## second transition state in the aqueous oxidation of the Ge-Si bond of Ge(SiH3)2(OH)-SiH3 (a cluster model of SiGe) by H2O2 with HCl, 3 further explicit waters, etchant at 1 mol/L, its parts already together, multistep oxidation; at this point: Ge-Si breaks
ωB97M-V/SMD//B3LYP-D4 results
Ge-Si Wiberg bond order (bond to the leaving group): 0.60
intrinsic atomic orbital charge on the central Ge: 0.08 e
intrinsic atomic orbital charge on the leaving Si: 0.78 e

## first transition state in the aqueous oxidation of the Ge-Si bond of Ge(SiH3)(OH)F-SiH3 (a cluster model of SiGe) by peracetic acid, 3 further explicit waters, etchant at 1 mol/L, multistep oxidation; at this point: Si-O forms and 3 H transfers
ωB97M-V/SMD//B3LYP-D4 results
Ge-Si Wiberg bond order (bond to the leaving group): 0.85
intrinsic atomic orbital charge on the central Ge: 0.84 e
intrinsic atomic orbital charge on the leaving Si: 0.56 e

## second transition state for hydrolysis of the Ge–Si bond in the SiGe cluster model Ge(OH)F<sub>2</sub>-SiH<sub>3</sub> in water, 3 further explicit waters, in pure water, associative path; at this point: Ge-Si breaks and H transfer
ωB97M-V/SMD//B3LYP-D4 results
Ge-Si Wiberg bond order (bond to the leaving group): 0.39
intrinsic atomic orbital charge on the central Ge: 1.60 e
intrinsic atomic orbital charge on the leaving Si: 0.57 e

## second intermediate (Int2) for HF<sub>2</sub>⁻ attack on Ge(OH)F<sub>2</sub>-SiH<sub>3</sub> (a cluster representing SiGe) leading to Ge–Si bond rupture in water, 3 further explicit waters, etchant at 1 mol/L, associative path; at this point: adduct
ωB97M-V/SMD//B3LYP-D4 results
Ge-Si Wiberg bond order (bond to the leaving group): 0.88
intrinsic atomic orbital charge on the central Ge: 1.43 e
intrinsic atomic orbital charge on the leaving Si: 0.35 e

## the intermediate in the aqueous oxidation of the Ge-Si bond of Ge(SiH3)3-SiH3 (a cluster model of SiGe) by H2O2 with F⁻, 3 further explicit waters, etchant at 1 mol/L, its parts already together, multistep oxidation; at this point: with the bond whole
ωB97M-V/SMD//B3LYP-D4 results
Ge-Si Wiberg bond order (bond to the leaving group): 0.66
intrinsic atomic orbital charge on the central Ge: -0.40 e
intrinsic atomic orbital charge on the leaving Si: 0.78 e